Computed values

We ran r2SCAN+rVV10 on Cl/a-Al2O3 (bare surface) (0.90/nm² coverage) (remark: one small patch, and a learned potential made the glass) and found that its Bader net charge on the adsorbed molecule or its fragments is -0.64 e, its adsorption-induced change in vacuum level, ΔE_vac is 0.25 eV and its adsorbate spin magnetic moment from Hirshfeld partitioning (absolute value) is 0.26 μ_B.
When S adatom on OH/H-terminated Si(100)-(2×1) (one of each per dimer, all OH on the same side of the row) (0.85/nm² coverage) is calculated with r2SCAN+rVV10 (remark: a bond of the surface opens), the Bader net charge on the adsorbed molecule or its fragments is -1.38 e, the adsorption-induced change in vacuum level, ΔE_vac is 0.13 eV and the adsorbate spin magnetic moment from Hirshfeld partitioning (absolute value) is 0.00 μ_B.
When adsorbed HCO on Mo(110) with preadsorbed CH2CHCH2 at 2.7 per nm² (1.12 nm² surface supercell) is calculated with rev-vdW-DF2, the net adsorbate charge (Bader partitioning of the electron density) is -1.24 e, the change in work function due to adsorption is -0.02 eV and the highest harmonic vibrational frequency of the adsorbate is 2899 cm⁻¹.
When Mo(NMe2)4 adsorbed on amorphous Si2N2O with 1.7 NH2, 3.4 OH and 3.4 NH per nm² (0.85 intact molecules per nm²) is calculated with r2SCAN+rVV10 (remark: one small patch, and a learned potential made the glass; the surface is metastable, as it has a lower form), the Bader net charge on the adsorbed molecule or its fragments is 0.06 e and the adsorption-induced change in vacuum level, ΔE_vac is -0.59 eV.
We ran rev-vdW-DF2 on Al(CH3)3 on Cl/Rh(111) at an Cl precoverage of 6.0 atoms/nm² (1.01 nm² surface supercell) (remark: the layer rearranges into a higher form than its reference, and a lower one may exist) and found that its net adsorbate charge (Bader partitioning of the electron density) is 0.85 e, its change in work function due to adsorption is -0.18 eV and its highest harmonic vibrational frequency of the adsorbate is 3053 cm⁻¹.
When H2O on the fluorinated (111) surface of bixbyite In2O3 carrying 10.1 F atoms per nm² (0.56 intact molecules per nm²) is calculated with r2SCAN+rVV10 (remark: one of several forms of this termination; a bond of the surface opens), the Bader net charge on the adsorbed molecule or its fragments is 0.09 e and the adsorption-induced change in vacuum level, ΔE_vac is -0.28 eV.
When CCCHO/Ru(10-15) is calculated with rev-vdW-DF2, the net adsorbate charge (Bader partitioning of the electron density) is -1.08 e, the adsorption-induced work function change at a coverage of one adsorbate per 1.35 nm² is 0.11 eV and the highest harmonic vibrational frequency of the adsorbate is 2952 cm⁻¹.
When SiF4 adsorbed on amorphous Si3N4 with 4.3 NH2 and 4.3 NH per nm² (0.86 intact molecules per nm²) is calculated with r2SCAN+rVV10 (remark: one small patch, and a learned potential made the glass; the surface is metastable, as it has a lower form; at best metastable, as a reacted form is lower in r2SCAN+rVV10), the Bader net charge on the adsorbed molecule or its fragments is -0.12 e and the adsorption-induced change in vacuum level, ΔE_vac is 0.97 eV.
We ran rev-vdW-DF2 on Ru(dmbd)(CO)3 adsorbed on Al-terminated RuAl(100) precovered with 14.9 Al per nm² (1.61 nm² cell, dmbd: 2,3-dimethylbutadiene) (remark: an adsorbed state may be short-lived; the layer is metastable) and found that its net adsorbate charge (Bader partitioning of the electron density) is -3.24 e, its change in work function due to adsorption is -0.41 eV and its highest harmonic vibrational frequency of the adsorbate is 3071 cm⁻¹.
We ran rev-vdW-DF2 on SiN(C(CH3)(NCH3))(CH3) adsorbed on Si-terminated CoSi2(111) and found that its net adsorbate charge (Bader partitioning of the electron density) is -0.01 e, its adsorption-induced work function change at a coverage of one adsorbate per 1.12 nm² is -1.89 eV and its highest harmonic vibrational frequency of the adsorbate is 3091 cm⁻¹.
When CF3C(O)O adsorbed on Cu(111) is calculated with rev-vdW-DF2, the net adsorbate charge (Bader partitioning of the electron density) is -0.68 e, the adsorption-induced work function change at a coverage of one adsorbate per 0.9 nm² is 0.64 eV and the highest harmonic vibrational frequency of the adsorbate is 1559 cm⁻¹.
When Si(CH3)3Cl/AlN(10-10) (clean surface) (1.08 intact molecules per nm²) is calculated with r2SCAN+rVV10 (remark: at best metastable, as a reacted form is lower in r2SCAN+rVV10), the Bader net charge on the adsorbed molecule or its fragments is -0.05 e and the adsorption-induced change in vacuum level, ΔE_vac is -1.14 eV.
We ran r2SCAN+rVV10 on atomic F/Cu2O(111), clean surface (0.81/nm² coverage) (remark: the gap nearly closes, so it's sensitive to the cell and method; distant slab atoms move, so it may depend on the cell's size; the surface is metastable, as it has a lower form) and found that its Bader net charge on the adsorbed molecule or its fragments is -0.71 e, its adsorption-induced change in vacuum level, ΔE_vac is 0.40 eV and its adsorbate spin magnetic moment from Hirshfeld partitioning (absolute value) is 0.03 μ_B.
We ran rev-vdW-DF2 on fluorine adatom on oxygen-precovered iridium (111) (7.8 × 10¹⁴ O atoms/cm²) (1.03 nm² surface supercell) and found that its net adsorbate charge (Bader partitioning of the electron density) is -0.55 e, its change in work function due to adsorption is 0.38 eV and its highest harmonic vibrational frequency of the adsorbate is 507 cm⁻¹.
When MgCp2 adsorbed on dried amorphous SiO2, with strained, exposed Si and 1.4 free OH per nm² (0.69 intact molecules per nm²) is calculated with r2SCAN+rVV10 (remark: partly dissociated, with a bond stretched by over 18%; one small patch, and a learned potential made the glass; the surface is metastable, as it has a lower form; at best metastable, as a reacted form is lower in r2SCAN+rVV10), the Bader net charge on the adsorbed molecule or its fragments is 0.19 e and the adsorption-induced change in vacuum level, ΔE_vac is -0.81 eV.
We ran r2SCAN+rVV10 on InMe3 adsorbed on hydroxylated anatase TiO2(001), with 4.7 terminal OH per nm² (0.78 intact molecules per nm²) (remark: the real surface's reconstruction is left out) and found that its Bader net charge on the adsorbed molecule or its fragments is 0.00 e and its adsorption-induced change in vacuum level, ΔE_vac is -0.07 eV.